Simulation summary

Formula & Symmetry & System & Functional & Remark & Result \\
\hline
bixbyite indium sesquioxide & Ia$\bar{3}$, No. 206 & F$_{i}$-N$_{O}$, charge -1, spin 1/2, about C1 symmetry, nucleus: In with 5 O at 2.14 to 2.29 Å and 1 N at 2.18 Å, 2.18 Å from the atom with the most spin & HSE06 & a lower, rearranged state exists; the sign means little, as η is near 1 & C$_Q$(¹¹⁵In) 87.7 MHz; nuclear quadrupole coupling asymmetry η 0.99 \\
IGZO & P2/m, No. 10 & V$_{In}$-Hf$_{In}$, Ga and Zn ordered in rows, charge -1, spin 1/2, on the In site with 6 O at a mean 2.19 Å and the In site with 6 O at a mean 2.19 Å, about C1 symmetry, nucleus: In with 6 O at 2.09 to 2.27 Å, 2.23 Å from the atom with the most spin & DD-PBE0 on HSE06 geometries & - & C$_Q$(¹¹⁵In) 159 MHz; site spin magnetisation (Voronoi-cell integration) -0.005 electrons \\